DFT results

| Formula | Space group | System | Functional | Electronic density of states near the Fermi level (within about 0.4 eV) [states/eV per atom] |
|---|---|---|---|---|
| SrAg₃Ga₂ | P-1 | - | vdW-DF-cx | 0.435 |
| V₇Rh | Im-3m | Pt atom occupying a Rh lattice site (Pt_Rh), 1 in 4 | HSE06 | 0.874 |